Computed values

- indium monotelluride, two-dimensional structure: DFT-PBEsol VBM depth below vacuum 5.45 eV
- SnPtTe4, two-dimensional structure, in-plane strain: +1.2%, biaxial: RPBE VBM depth below vacuum 4.89 eV
- CrOCl, sheet: DFT-PBEsol VBM depth below vacuum 5.37 eV
- Hf2Ti2S4TeSe3, two-dimensional structure, uniaxial strain of +1.5% parallel to the shortest primitive vector: hybrid DFT (HSE06) (remark: doubtful) VBM depth below vacuum 5.84 eV
- GeBiSbTe4, two-dimensional structure, -1% in-plane uniaxial strain perpendicular to the shortest lattice vector: DFT (LDA) (remark: doubtful) VBM depth below vacuum 5.48 eV
- gold(I) bromide, two-dimensional structure: DFT (r2SCAN) VBM depth below vacuum 5.56 eV
- MoS2, sheet, +2.4% biaxial strain in its plane: WC VBM depth below vacuum 5.84 eV
- Sb2SeTe2, sheet: optB88-vdW (remark: doubtful) VBM depth below vacuum 5.81 eV
- GaSe, sheet, +0.5% uniaxial strain along a shortest lattice vector: PW91 VBM depth below vacuum 5.87 eV
- PtPdSe2S2, sheet: HSE06@PBE (remark: doubtful) VBM depth below vacuum 6.39 eV
- WMoSe4, sheet: r²SCAN+SOC VBM depth below vacuum 5.28 eV
- TiSn2S3Se3, sheet, +1% uniaxial strain along a shortest lattice vector: SCAN (remark: doubtful) VBM depth below vacuum 6.41 eV
- bismuth sulfide, two-dimensional structure, in-plane strain: +1%, biaxial: DFT-PBEsol VBM depth below vacuum 6.42 eV
- tin diselenide, two-dimensional structure: HSEsol VBM depth below vacuum 6.64 eV
- ZrSn2S6, sheet, -1% biaxial strain in its plane: DFT-PBE VBM depth below vacuum 6.58 eV
- GST124, two-dimensional structure: DFT (LDA) (remark: doubtful) VBM depth below vacuum 4.75 eV
- ZrSnS4, sheet, +0.5% biaxial strain in its plane: DFT (LDA) VBM depth below vacuum 6.67 eV
- AsSbSeTe2, two-dimensional structure: LAK VBM depth below vacuum 5.05 eV
- InSb3Te6, two-dimensional structure: WC (remark: doubtful) VBM depth below vacuum 4.92 eV
- ordered MoSe0.5Te1.5, two-dimensional structure, uniaxial strain of -0.5% parallel to the shortest primitive vector: WC (remark: doubtful) VBM depth below vacuum 5.12 eV
- ordered W0.5Mo0.5O3, two-dimensional structure, uniaxial strain of -1.2% parallel to the shortest primitive vector: HSE06@PBE (remark: doubtful) VBM depth below vacuum 9.33 eV
- lead(II) oxide, two-dimensional structure: HSE06@PBE VBM depth below vacuum 5.39 eV
- platinum diselenide, two-dimensional structure, in-plane strain: +2%, biaxial: DFT-PBE VBM depth below vacuum 5.68 eV
- MoSeTe, sheet, +3.6% biaxial strain in its plane: DFT (LDA) VBM depth below vacuum 5.41 eV
- BiSbI6, sheet, +1.6% biaxial strain in its plane: DFT-PBEsol VBM depth below vacuum 6.28 eV
- MoSSe, two-dimensional structure, uniaxial strain of +1.2% parallel to the shortest primitive vector: DFT-PBE (remark: doubtful) VBM depth below vacuum 5.25 eV
- CaMg2Br6, two-dimensional structure: DFT (r2SCAN) VBM depth below vacuum 7.76 eV
- arsenic telluride, two-dimensional structure: RPBE+D3 VBM depth below vacuum 4.69 eV
- Sn3Se5S, sheet: DFT-PBE (remark: doubtful) VBM depth below vacuum 6.18 eV
- boron nitride, two-dimensional structure, uniaxial strain of -1.2% parallel to the shortest primitive vector: DFT-PBE VBM depth below vacuum 5.80 eV
- SnSb2S2Te2, sheet: revPBE (remark: doubtful: the k-points may have missed a band edge, or a crossing of bands) VBM depth below vacuum 5.07 eV
- Sn2SSe, sheet, on the lattice of Ge2SSe: DFT (LDA) VBM depth below vacuum 4.38 eV